Relaxed structures from a DFT study of these cases:
- an O vacancy with added H near the interface of amorphous HfO2 on amorphous Al2O3
- an O vacancy near the interface of amorphous HfO2 on amorphous Al2O3

They can include metastable forms and reference structures, such as a clean host or a free molecule. Learned potentials proposed many of the starting structures, and made any amorphous part.

A periodic cell (Al52HHf40O157, net moment 1 μB), relaxed in HSE06:
250
Lattice="11 0 0 0 11 0 0 0 23.3476" pbc="T T T"
Al 3.307 7.199 0.038
O 0.771 4.546 0.136
Hf 0.037 6.581 0.238
Hf 1.216 9.548 0.347
Hf 4.727 2.307 0.428
O 2.436 0.206 0.528
O 9.699 3.075 0.499
O 3.764 5.5 0.54
O 7.069 7.295 0.596
Hf 8.19 1.838 0.804
Hf 4.514 10.026 1.021
Hf 8.03 8.968 1.126
O 1.715 7.643 1.18
O 9.97 8.192 1.163
O 4.405 7.863 1.364
O 7.462 5.021 1.542
O 8.566 10.97 1.478
O 1.032 1.976 1.683
O 5.068 3.781 1.942
Hf 5.35 5.865 1.87
O 4.412 1.165 2.004
O 10.197 5.644 1.99
O 6.275 9.836 1.955
Hf 0.103 3.798 2.133
O 0.811 9.889 2.321
O 7.058 1.759 2.582
O 3.37 9.957 2.655
Hf 2.382 0.787 2.787
O 1.641 4.435 3.085
Hf 2.882 8.011 3.124
Hf 10.643 8.374 3.131
O 8.426 9.042 3.205
Hf 8.432 5.261 3.26
O 3.886 6.287 3.333
O 9.562 3.484 3.472
O 6.626 6.487 3.497
Hf 7.391 10.925 3.461
Hf 5.313 2.665 3.636
O 1.151 7.238 3.749
O 3.513 1.872 4.151
O 9.409 6.925 4.163
O 7.129 3.969 4.297
O 9.039 0.623 4.406
O 1.304 0.852 4.469
O 4.553 4.257 4.634
Hf 2.632 5.117 4.647
Hf 7.517 7.9 4.781
O 6.509 1.532 5.037
Hf 8.448 2.546 5.008
O 3.254 8.544 4.989
O 10.745 9.172 4.957
O 6.712 9.824 5.146
Hf 10.792 0.102 5.462
O 1.934 3.479 5.606
Hf 5.692 5.562 5.73
O 7.709 6.032 5.829
O 5.785 7.619 5.893
O 4.23 0.196 5.952
Hf 10.526 7.106 6.034
O 10.018 4.963 6.05
O 1.312 5.987 6.075
Hf 2.674 1.593 6.199
O 10.263 2.053 6.201
Hf 4.579 9.219 6.239
O 8.723 8.409 6.284
O 3.796 5.954 6.456
O 1.359 10.993 6.841
O 8.063 3.126 6.885
Hf 5.68 1.19 7.027
O 4.373 2.775 6.971
Hf 0.624 4.103 7.012
O 0.906 8.181 7.302
O 7.715 0.769 7.387
Hf 7.835 9.767 7.39
O 9.833 10.577 7.386
Hf 8.414 5.038 7.472
O 6.226 4.923 7.571
Hf 2.516 6.944 7.703
O 1.557 2.436 7.819
O 9.749 6.704 7.847
O 5.798 10.173 7.803
Hf 9.376 1.738 8.039
O 3.676 8.665 7.994
Hf 0.559 9.888 8.332
O 3.558 0.751 8.372
O 10.053 3.728 8.433
O 1.556 5.266 8.429
Hf 4.909 3.868 8.736
O 5.925 2.13 8.855
O 8.123 8.886 9.13
O 10.885 0.886 9.364
O 4.159 5.811 9.366
O 8.344 5.445 9.512
Hf 2.106 1.634 9.603
Hf 4.219 10.305 9.605
O 1.958 10.29 9.749
O 3.202 3.421 9.794
Hf 9.387 7.262 9.774
O 8.482 2.305 9.878
O 10.927 8.639 9.909
O 2.221 7.239 9.965
H 5.799 8.534 10.144
Hf 2.205 5.147 10.318
O 6.053 10.943 10.4
O 0.797 3.72 10.544
Hf 9.611 4.068 10.5
Hf 6.683 1.873 10.707
O 5.861 3.831 10.684
Hf 4.471 7.142 10.838
O 3.636 0.911 10.94
O 10.505 5.98 10.978
Hf 7.506 9.667 11.012
O 3.643 8.954 11.17
Hf 10.185 0.643 11.315
Hf 1.502 8.836 11.301
O 8.402 7.839 11.442
O 1.241 1.364 11.579
O 8.132 0.526 11.821
O 10.091 2.605 11.941
O 6.137 6.491 11.926
O 8.27 4.426 12.035
Al 6.533 4.731 12.028
O 3.277 5.95 12.008
Al 0.817 3.059 12.201
O 10.957 10.011 12.189
Al 2.814 1.083 12.54
O 6.524 2.227 12.737
Al 10.757 6.216 12.735
O 1.141 7.369 12.788
Al 7.494 7.345 12.92
O 6.998 9.147 12.953
O 0.597 4.674 13.072
O 2.137 10.434 13.214
O 2.262 2.837 13.259
Al 8.162 1.437 13.422
O 4.283 0.639 13.548
O 9.095 6.332 13.53
Al 2.78 6.613 13.628
O 9.854 0.745 13.685
O 6.606 4.663 13.833
Al 0.378 10.674 13.914
Al 8.39 4.593 13.958
O 3.567 8.208 13.964
Al 5.619 1.587 14.113
Al 3.619 10.036 14.228
O 8.728 2.881 14.32
O 7.022 0.53 14.525
O 4.391 5.892 14.477
Al 1.555 4.044 14.623
Al 6.88 9.753 14.618
O 6.782 7.326 14.685
O 0.879 1.198 14.925
Al 10.273 2.122 14.967
O 1.955 5.81 15.033
Al 4.931 7.565 14.995
Al 5.409 4.634 15.109
O 5.22 9.515 15.23
O 10.84 9.646 15.242
O 5.246 2.825 15.351
O 10.9 3.798 15.384
O 8.236 9.197 15.614
O 3.135 10.838 15.745
O 8.446 5.22 15.786
O 2.465 3.196 15.942
Al 8.222 7.318 15.864
Al 2.248 1.358 16.01
O 9.994 7.086 16.192
O 9.637 1.206 16.329
Al 10.264 5.184 16.427
Al 9.335 10.409 16.369
Al 0.064 8.454 16.517
O 4.359 7.384 16.656
Al 2.262 6.249 16.776
O 5.874 4.9 16.857
Al 4.379 10.331 16.987
Al 5.526 2.425 17.122
O 1.648 7.926 17.135
O 5.318 0.757 17.326
O 7.267 2.866 17.349
Al 7.657 4.678 17.32
O 0.728 5.527 17.354
O 7.386 7.178 17.468
Al 8.509 1.654 17.57
O 10.358 9.692 17.65
O 8.03 10.975 17.625
O 2.496 1.563 17.724
Al 2.564 3.397 17.75
O 3.209 5.191 17.846
Al 5.649 7.645 17.797
O 9.603 4.386 17.929
O 5.554 9.363 18.006
O 2.984 10.088 18.181
O 4.421 3.189 18.377
Al 4.913 5 18.42
Al 2.147 8.67 18.67
Al 6.889 10.26 18.712
O 1.2 3.563 18.934
Al 0.178 5.059 19.03
O 9.145 2.055 19.132
O 7.64 5.14 19.061
Al 2.708 0.527 19.231
O 5.34 6.598 19.153
Al 10.719 10.389 19.243
Al 8.027 6.981 19.268
O 0.879 0.653 19.548
O 9.747 6.896 19.513
O 7.654 8.861 19.514
Al 8.838 3.846 19.575
O 0.711 9 19.667
O 3.08 7.942 19.941
O 1.137 6.27 19.967
O 6.723 0.442 20.1
Al 1.029 2.329 20.19
O 5.367 4.45 20.238
O 2.781 2.016 20.262
Al 3.995 3.241 20.382
O 9.471 10.779 20.399
Al 8.289 1.286 20.534
O 10.289 4.229 20.536
Al 0.026 7.576 20.456
O 3.794 10.666 20.535
Al 2.709 6.343 20.789
O 7.858 3.051 20.852
Al 5.727 6.106 20.962
O 7.279 6.987 21.006
O 3.009 4.566 21.126
Al 3.993 8.911 21.147
Al 7.258 8.725 21.225
Al 5.301 0.315 21.261
O 5.08 2.268 21.427
O 5.676 9.395 21.522
Al 6.408 3.503 21.632
O 4.337 6.994 21.712
O 0.524 2.441 21.907
Al 9.548 10.622 22.148
O 0.06 8.119 22.167
O 8.496 1.019 22.307
Al 10.392 3.888 22.349
O 6.389 5.11 22.38
O 1.954 6.392 22.431
O 8.372 9.327 22.462
O 9.439 5.556 22.713
O 3.142 8.997 22.794
Al 2.53 4.608 22.899
O 0.08 10.971 22.893
O 5.202 0.398 23.048
O 2.862 2.847 23.236
Al 1.386 1.603 23.291
O 6.652 2.741 23.29
Al 7.757 5.785 23.285

A periodic cell (Al52HHf40O157, net moment 1 μB), relaxed in HSE06:
250
Lattice="11 0 0 0 11 0 0 0 23.3476" pbc="T T T"
Al 3.312 7.171 0.015
O 0.758 4.525 0.148
Hf 0.041 6.559 0.248
Hf 1.191 9.517 0.334
Hf 4.695 2.293 0.436
O 2.408 0.183 0.52
O 9.676 3.07 0.503
O 3.76 5.46 0.52
O 7.131 7.271 0.603
Hf 8.166 1.843 0.802
Hf 4.512 10.002 0.975
Hf 8.059 8.952 1.087
O 1.738 7.621 1.154
O 10.035 8.217 1.153
O 4.417 7.826 1.333
O 8.586 10.986 1.474
O 7.456 4.976 1.571
O 1.001 1.949 1.68
O 6.308 9.83 1.812
Hf 5.335 5.811 1.862
O 4.388 1.135 1.995
O 5.047 3.748 1.964
O 10.169 5.622 2
Hf 0.072 3.773 2.15
O 0.843 9.877 2.332
O 7.035 1.748 2.593
O 3.395 9.924 2.624
Hf 2.345 0.727 2.755
O 1.62 4.418 3.073
Hf 2.872 7.981 3.052
Hf 10.632 8.373 3.149
O 8.43 9.03 3.168
Hf 8.421 5.241 3.305
O 3.872 6.257 3.306
Hf 7.383 10.895 3.385
O 9.536 3.462 3.513
O 6.596 6.443 3.489
Hf 5.297 2.627 3.668
O 1.139 7.216 3.693
O 3.482 1.828 4.134
O 9.394 6.941 4.169
O 7.097 3.944 4.335
O 8.975 0.561 4.478
O 1.267 0.837 4.457
O 4.52 4.222 4.634
Hf 2.614 5.13 4.625
Hf 7.449 7.898 4.729
O 6.376 9.729 4.75
O 3.215 8.526 4.922
O 10.742 9.158 4.984
O 6.468 1.527 5.121
Hf 8.398 2.501 5.062
Hf 10.77 0.099 5.5
O 1.907 3.491 5.582
Hf 5.699 5.527 5.709
O 7.72 6.024 5.79
O 5.754 7.566 5.871
O 1.299 6.026 6.043
Hf 4.628 9.257 6.007
O 4.187 0.244 6.051
Hf 2.636 1.61 6.11
O 10.033 5.024 6.098
Hf 10.505 7.144 6.059
O 10.273 2.051 6.211
O 8.585 8.548 6.218
O 3.782 5.907 6.437
O 1.398 0.01 6.843
O 8.078 3.134 6.926
O 4.382 2.791 7.043
Hf 0.617 4.097 7.017
Hf 5.65 1.201 7.178
O 0.887 8.196 7.309
O 9.876 10.571 7.443
O 7.71 0.772 7.485
Hf 8.422 5.067 7.489
O 6.249 4.962 7.575
Hf 2.509 6.947 7.639
Hf 7.894 9.774 7.553
O 5.847 10.069 7.687
O 1.628 2.421 7.826
O 9.639 6.836 7.843
O 3.651 8.686 7.81
Hf 9.396 1.746 8.111
O 10.063 3.773 8.418
O 1.505 5.311 8.399
Hf 0.622 9.924 8.373
O 3.828 0.728 8.608
Hf 4.925 3.942 8.744
O 5.995 2.215 8.987
O 8.125 8.89 9.257
O 0.035 0.85 9.356
O 4.137 5.833 9.361
Hf 4.252 9.904 9.375
O 8.372 5.452 9.541
Hf 2.22 1.637 9.598
O 3.17 3.486 9.724
H 5.54 8.295 9.714
Hf 9.421 7.269 9.835
O 2.115 10.297 9.763
O 2.236 7.293 9.939
O 10.964 8.677 9.928
O 8.829 2.192 9.989
Hf 2.159 5.207 10.285
O 5.939 10.72 10.407
Hf 9.591 4.027 10.532
O 0.773 3.772 10.552
O 5.677 3.869 10.804
Hf 5.767 1.729 10.946
Hf 4.476 7.083 10.9
O 10.542 6.014 11.001
Hf 7.592 9.756 11.095
O 3.834 1.394 11.205
O 3.709 8.922 11.197
Hf 10.144 0.81 11.277
Hf 1.512 8.901 11.351
O 8.469 7.899 11.513
O 1.326 1.44 11.554
O 8.102 0.539 11.873
O 6.176 6.516 11.936
O 3.207 5.934 12.022
O 10.169 2.688 12.105
O 8.258 4.431 12.059
Al 6.529 4.729 12.054
O 10.955 10.115 12.13
Al 0.876 3.143 12.216
Al 2.786 1.208 12.678
O 6.412 2.189 12.818
Al 10.76 6.254 12.754
O 1.125 7.439 12.815
Al 7.514 7.368 12.949
O 6.979 9.161 12.984
O 0.661 4.756 13.094
O 2.133 10.458 13.182
O 2.26 2.894 13.337
Al 8.098 1.435 13.435
O 9.093 6.337 13.555
Al 2.74 6.618 13.643
O 4.241 0.657 13.668
O 9.796 0.749 13.719
O 6.591 4.676 13.853
Al 0.328 10.7 13.879
Al 8.376 4.597 13.975
O 3.535 8.211 13.98
Al 5.588 1.572 14.262
O 8.654 2.877 14.349
Al 3.57 10.03 14.254
O 4.374 5.907 14.478
O 7.003 0.523 14.592
Al 1.529 4.082 14.662
O 6.765 7.345 14.707
Al 6.856 9.744 14.657
O 0.866 1.215 14.885
Al 10.236 2.137 14.933
Al 4.903 7.574 15.01
Al 5.395 4.66 15.129
O 1.946 5.837 15.072
O 10.828 9.658 15.218
O 5.184 9.516 15.253
O 5.207 2.867 15.408
O 10.851 3.826 15.356
O 8.228 9.2 15.636
O 8.42 5.239 15.803
O 3.05 10.797 15.774
Al 8.209 7.324 15.884
Al 2.198 1.349 16.03
O 2.406 3.198 15.978
O 9.982 7.097 16.201
O 9.654 1.234 16.34
Al 10.239 5.198 16.434
Al 9.33 10.437 16.353
Al 0.053 8.472 16.503
O 4.338 7.391 16.675
Al 2.241 6.259 16.808
O 5.855 4.923 16.882
Al 4.345 10.323 16.989
O 1.623 7.933 17.148
Al 5.502 2.44 17.159
O 5.272 0.769 17.26
Al 7.636 4.688 17.335
O 7.244 2.876 17.371
O 0.707 5.521 17.362
O 7.37 7.188 17.485
O 8.019 -0.001 17.615
Al 8.508 1.677 17.567
O 10.353 9.714 17.634
O 2.476 1.559 17.74
Al 2.534 3.397 17.771
Al 5.633 7.655 17.81
O 9.578 4.39 17.934
O 3.187 5.195 17.875
O 5.548 9.379 18.013
O 2.97 10.082 18.201
O 4.398 3.194 18.407
Al 4.893 5.014 18.441
Al 2.12 8.672 18.682
Al 6.9 10.259 18.707
O 1.169 3.559 18.945
Al 0.151 5.06 19.036
O 9.131 2.069 19.137
O 7.621 5.146 19.075
Al 2.688 0.523 19.243
O 5.321 6.611 19.167
Al 10.698 10.393 19.236
Al 8.018 6.983 19.272
O 9.738 6.882 19.514
O 7.666 8.87 19.51
O 0.862 0.647 19.557
Al 8.817 3.854 19.585
O 0.68 8.999 19.671
O 3.057 7.938 19.948
O 1.125 6.267 19.962
O 6.706 0.445 20.086
Al 1.009 2.323 20.195
O 2.76 2.011 20.272
O 5.352 4.461 20.255
Al 3.98 3.236 20.378
O 9.452 10.798 20.389
Al 8.266 1.297 20.529
O 10.269 4.234 20.544
Al 0.014 7.567 20.458
O 3.781 10.663 20.536
Al 2.695 6.329 20.783
O 7.836 3.057 20.858
Al 5.727 6.109 20.972
O 7.267 6.998 20.996
O 2.988 4.552 21.118
Al 3.982 8.909 21.14
Al 5.285 0.325 21.248
Al 7.251 8.732 21.215
O 5.07 2.265 21.412
O 5.667 9.393 21.524
Al 6.385 3.507 21.64
O 4.326 6.984 21.711
O 0.494 2.43 21.908
Al 9.537 10.644 22.134
O 0.068 8.094 22.168
O 8.471 1.025 22.304
Al 10.379 3.88 22.354
O 6.397 5.115 22.394
O 1.943 6.363 22.427
O 8.385 9.329 22.437
O 9.441 5.543 22.721
O 3.129 8.983 22.781
Al 2.51 4.582 22.891
O 0.07 10.962 22.884
O 5.168 0.406 23.026
O 2.834 2.821 23.228
Al 1.355 1.579 23.285
O 6.618 2.739 23.294
Al 7.773 5.741 23.323

A periodic cell (Al52HHf40O157, charge -1), relaxed in HSE06:
250
Lattice="11 0 0 0 11 0 0 0 23.3476" pbc="T T T"
Al 7.765 5.741 0.002
Al 3.3 7.201 0.045
O 0.766 4.544 0.152
Hf 0.035 6.576 0.264
Hf 4.726 2.31 0.428
Hf 1.189 9.544 0.356
O 2.409 0.201 0.525
O 9.689 3.073 0.508
O 3.764 5.501 0.537
O 7.085 7.269 0.618
Hf 8.179 1.831 0.793
Hf 4.493 10.029 1.006
Hf 8.03 8.96 1.105
O 1.723 7.641 1.177
O 9.996 8.21 1.162
O 4.404 7.865 1.363
O 8.586 10.968 1.439
O 7.454 5.003 1.606
O 1.021 1.986 1.687
O 6.288 9.852 1.841
O 5.053 3.784 1.934
Hf 5.338 5.868 1.895
O 4.384 1.163 1.99
O 10.171 5.64 2.015
Hf 0.066 3.796 2.169
O 0.803 9.902 2.33
O 7.005 1.746 2.517
O 3.365 9.957 2.655
Hf 2.36 0.782 2.791
O 1.612 4.448 3.094
Hf 2.864 8.02 3.135
Hf 10.604 8.412 3.155
O 8.413 9.044 3.186
O 3.854 6.289 3.322
Hf 8.411 5.261 3.351
Hf 7.355 10.919 3.416
O 9.542 3.475 3.529
O 6.593 6.474 3.537
Hf 5.298 2.66 3.626
O 1.119 7.275 3.745
O 3.503 1.868 4.148
O 9.395 6.961 4.196
O 7.112 3.942 4.348
O 9.015 0.601 4.388
O 1.281 0.858 4.46
O 4.547 4.259 4.616
Hf 2.632 5.111 4.653
Hf 7.474 7.944 4.812
O 6.41 9.748 4.816
O 6.486 1.509 4.981
O 3.254 8.528 5.004
O 10.716 9.179 4.995
Hf 8.428 2.494 5.082
Hf 10.771 0.127 5.479
O 1.928 3.479 5.599
Hf 5.71 5.543 5.733
O 7.732 6.026 5.809
O 5.78 7.579 5.942
O 4.239 0.214 5.971
Hf 10.546 7.128 6.042
O 10.033 4.991 6.073
O 1.315 6.004 6.065
Hf 2.693 1.605 6.212
O 10.255 2.042 6.231
Hf 4.631 9.235 6.18
O 8.597 8.545 6.327
O 3.798 5.922 6.451
O 1.403 0.009 6.819
O 8.064 3.157 6.934
Hf 5.729 1.182 6.993
O 4.42 2.78 6.973
Hf 0.63 4.102 7.026
O 7.787 0.787 7.107
O 0.949 8.188 7.291
O 9.925 10.572 7.409
Hf 8.434 5.063 7.486
O 6.248 4.945 7.591
Hf 2.561 6.96 7.691
Hf 7.949 9.835 7.672
O 1.614 2.468 7.819
O 9.746 6.769 7.842
O 5.888 10.201 7.767
O 3.715 8.687 7.983
Hf 9.339 1.694 8.103
Hf 0.638 9.897 8.312
O 3.567 0.757 8.397
O 10.077 3.731 8.445
O 1.566 5.289 8.423
Hf 4.962 3.847 8.743
O 6.002 2.097 8.834
O 7.952 8.598 9.213
O 10.982 0.959 9.344
O 4.188 5.809 9.371
O 8.385 5.443 9.532
Hf 2.123 1.661 9.617
Hf 4.205 10.3 9.626
O 3.243 3.438 9.79
Hf 9.409 7.245 9.809
O 1.98 10.286 9.778
O 8.519 2.369 9.928
O 10.934 8.651 9.881
O 2.251 7.251 9.957
H 5.739 8.572 10.154
Hf 2.235 5.155 10.301
Hf 9.657 4.071 10.507
O 6.001 10.915 10.461
O 0.843 3.713 10.554
Hf 6.729 1.82 10.699
O 5.91 3.801 10.677
Hf 4.478 7.152 10.838
O 3.632 0.925 10.956
O 10.551 5.972 10.999
Hf 7.498 9.645 10.968
Hf 10.163 0.665 11.226
O 3.628 8.95 11.206
Hf 1.491 8.844 11.303
O 8.528 7.897 11.536
O 1.244 1.362 11.593
O 8.149 0.485 11.844
O 10.113 2.596 11.948
O 6.182 6.499 11.898
O 8.308 4.442 12.048
Al 6.574 4.734 12.004
O 3.284 5.956 12.009
O 10.938 10.041 12.144
Al 0.837 3.05 12.211
Al 2.809 1.078 12.545
O 6.545 2.198 12.726
Al 10.765 6.213 12.755
O 1.144 7.373 12.804
Al 7.519 7.366 12.923
O 6.96 9.145 12.945
O 0.603 4.665 13.088
O 2.124 10.421 13.212
O 2.28 2.838 13.271
Al 8.169 1.412 13.429
O 4.277 0.63 13.555
O 9.113 6.323 13.567
Al 2.776 6.614 13.625
O 9.839 0.734 13.722
O 6.611 4.652 13.815
Al 0.358 10.681 13.884
Al 8.398 4.587 13.955
O 3.563 8.203 13.976
Al 5.623 1.578 14.098
Al 3.61 10.028 14.225
O 8.725 2.874 14.324
O 7.016 0.524 14.541
O 4.397 5.888 14.469
Al 1.557 4.042 14.627
Al 6.872 9.748 14.607
O 6.784 7.319 14.684
O 0.884 1.204 14.909
Al 10.273 2.119 14.965
O 1.962 5.809 15.036
Al 4.932 7.558 14.993
Al 5.415 4.625 15.091
O 5.216 9.508 15.24
O 10.844 9.646 15.227
O 5.249 2.815 15.341
O 10.901 3.795 15.393
O 8.238 9.194 15.601
O 3.13 10.835 15.743
O 8.446 5.212 15.793
O 2.468 3.195 15.946
Al 8.225 7.314 15.856
Al 2.244 1.357 16.003
O 9.993 7.086 16.201
O 9.66 1.21 16.343
Al 9.339 10.414 16.348
Al 10.265 5.183 16.431
Al 0.065 8.457 16.507
O 4.348 7.369 16.652
O 5.868 4.891 16.848
Al 2.269 6.251 16.777
Al 4.371 10.328 16.981
Al 5.524 2.419 17.116
O 1.644 7.925 17.134
O 5.314 0.75 17.338
O 7.266 2.862 17.344
Al 7.647 4.673 17.315
O 0.733 5.526 17.353
O 7.377 7.179 17.458
Al 8.514 1.654 17.565
O 10.358 9.697 17.638
O 8.023 10.979 17.603
O 2.491 1.56 17.72
Al 2.561 3.394 17.752
Al 5.639 7.64 17.789
O 9.613 4.388 17.939
O 3.205 5.186 17.852
O 5.54 9.357 18.001
O 2.971 10.085 18.176
O 4.422 3.186 18.376
Al 4.911 4.997 18.417
Al 2.134 8.669 18.672
Al 6.874 10.272 18.686
O 1.196 3.558 18.936
Al 0.177 5.055 19.027
O 7.635 5.139 19.05
O 9.146 2.057 19.127
O 5.329 6.596 19.144
Al 2.699 0.526 19.226
Al 10.709 10.388 19.238
Al 8.021 6.988 19.252
O 0.872 0.651 19.548
O 9.739 6.896 19.509
O 7.654 8.878 19.486
Al 8.837 3.85 19.573
O 0.696 8.995 19.666
O 3.068 7.941 19.942
O 1.131 6.267 19.967
O 6.711 0.446 20.081
Al 1.022 2.326 20.195
O 5.358 4.458 20.242
O 2.774 2.016 20.257
Al 3.987 3.244 20.382
O 9.461 10.782 20.39
Al 8.276 1.288 20.52
O 10.285 4.228 20.544
Al 0.016 7.568 20.46
O 3.782 10.666 20.525
O 7.843 3.052 20.831
Al 2.703 6.341 20.795
Al 5.729 6.112 20.965
O 7.264 7.004 20.969
O 3 4.564 21.129
Al 3.984 8.911 21.145
Al 5.288 0.323 21.247
Al 7.251 8.738 21.194
O 5.078 2.27 21.41
O 5.669 9.402 21.503
Al 6.403 3.51 21.624
O 4.333 6.995 21.709
O 0.519 2.439 21.913
Al 9.528 10.626 22.142
O 0.052 8.094 22.169
O 8.476 1.022 22.288
Al 10.391 3.89 22.364
O 6.415 5.117 22.376
O 1.949 6.386 22.435
O 8.364 9.318 22.439
O 9.434 5.545 22.734
O 3.133 8.998 22.789
Al 2.524 4.61 22.908
O 0.061 10.957 22.882
O 5.167 0.406 23.026
O 2.859 2.846 23.232
Al 1.385 1.614 23.301
O 6.645 2.748 23.272
